a Si dangling bond (backed by three N) with added Br near the interface of SiO2 on Si3N4, 6.8 Å into the amorphous Si3N4 from interface 1 by TASK (remark: one site in one model; shallow levels aren't counted; a lower structure may be missing; the passivant doesn't stay bonded at the defect; the defect moves or rebonds away from this site; a nearby site is lower; a lower state of another sort isn't counted; its rebonding leaves an atom further out short of a bond) → most stable defect charge state with the Fermi energy at the amorphous Si<sub>3</sub>N<sub>4</sub> valence-band edge 2 e, equilibrium defect charge in the n-type limit, E<sub>F</sub> = E<sub>C</sub> of amorphous Si<sub>3</sub>N<sub>4</sub> 0.00 e